Within LDA, a N(O) center (site 2 of 4) in orthorhombic IrBi3O7 (Cmcm) (1 in 28) (remark: doubtful: it includes the strain energy of another functional's geometry) is found to have a ΔE_sub of 2.41 eV.

Within PBEsol, a neutral V vacancy (5-fold site) in TaNbV2O10 (P1) (28-atom cell) (remark: doubtful: it relaxed to a cell whose proportions differ from the given one's by over 8%) is found to have a cell spin magnetic moment of 1 μ_B and a maximum spin magnetic moment on a single atom of 0.659 μ_B.

A N(O) center (site 4 of 8) in monoclinic NbWV2O8 (Cm) (1 in 24) was studied in HSE06 (remark: doubtful: it includes the strain energy of another functional's geometry), where its ΔE_sub equals 3.15 eV.

Within rVV10, the (001) surface of Ba2HfO4 (I4/mmm) (20.0 Å film) (remark: doubtful: it includes the strain energy of another functional's geometry) is found to have a specific surface energy of 0.73 J/m^2.

Within r2SCAN+SOC, the (11-20) facet of rhombohedral YHfN2 (R-3m) (8.2 Å film) is found to have a specific surface energy of 2.63 J/m^2.

Within PBEsol, the (100) facet of monoclinic V2O3 (C2/m) (14.9 Å film) is found to have a specific surface energy of 1.08 J/m^2.

Zn substituting for Ga in Ga2S3 (I41md) (1 in 16) was studied in LDA (remark: doubtful: it includes the strain energy of another functional's geometry), where its ΔE_sub equals 1.26 eV.

Within PBEsol+DMFT, a V(Fe) (q = 0) center (site 3 of 4) in rhombohedral Y2Fe17N3 (R-3m) (44-atom cell) is found to have a maximum long-time d-shell magnetic moment in the paramagnetic phase of 2.246 μ_B and a max. instantaneous d moment of 2.605 μ_B.